Computed values

crystal; space group; system; functional; result
cubic perovskite barium zirconate; -; neutral barium vacancy, 40-atom simulation cell, with respect to the elemental phases; DFT-PBEsol; formation energy 8.8 eV
ordered PbS0.2Se0.8; #71; -; SevenNet-l3i5 (machine-learned potential); lowest optical phonon at the zone centre (negative if imaginary) -38.79 cm⁻¹